| crystal | symmetry | method | DOS at the Fermi level [per eV per atom] |
|---|---|---|---|
| cubic Ta3Rh | Pm-3n, no. 223 | DFT-r2SCAN | 0.37 |
| monoclinic Sc2Nb4Zn3C3 | C2/c, no. 15 | DFT-r2SCAN | 0.47 |
| monoclinic LaAgAl | C2/m, no. 12 | DFT-r2SCAN | 0.66 |
| hexagonal MoCrGaC | P-6m2, no. 187 | DFT-r2SCAN | 0.37 |
| tetragonal SrAu5Si2Bi | P4/mmm, no. 123 | DFT-r2SCAN | 0.36 |
| tetragonal CuAmOTe | P4/nmm, no. 129 | DFT-r2SCAN | 0.53 |
| tetragonal TiTa5Sn2 | P-4m2, no. 115 | DFT-r2SCAN | 1.11 |
| orthorhombic Sb | Cmce, no. 64 | r²SCAN+rVV10 | 0.085 |
| SrYSi2 | Amm2 | DFT-r2SCAN | 0.43 |
| SrMgZn | P-62m | DFT-r2SCAN | 0.68 |
| rhombohedral Y4ScIn3 | R-3m, no. 166 | DFT-r2SCAN | 0.73 |
| tetragonal PdPtCuIn | I-4m2, no. 119 | DFT-r2SCAN | 0.23 |
| tetragonal PrPtSi | I4_1md, no. 109 | DFT-r2SCAN | 0.67 |
| monoclinic Ni2InSe2S | Cc, no. 9 | DFT-r2SCAN | 0.14 |
| orthorhombic SrAgGa | Pnma, no. 62 | DFT-r2SCAN | 0.49 |
| monoclinic Ba2CeCu2Te5 | C2/m, no. 12 | r²SCAN+rVV10 | 0.72 |